Simulation summary

* nitrogen substituting for oxygen in amorphous gallium zinc oxide with Ga:Zn = 1:1, O site with d(O–Ga) = 1.80 Å and d(O–Zn) = 1.85, 1.96 Å in the defect-free cell: HSE06 (remark: a learned potential made the glass; not checked against measurements, and a related check on crystals missed; a single hole may be bound too weakly; one site in one model) defect correlation energy U_eff 0.46 eV
* Ag grown pseudomorphically on Fe(100): r²SCAN+rVV10 film strain from lattice mismatch, own FCC (100) reference (+ = tensile, − = compressive) -1.0 %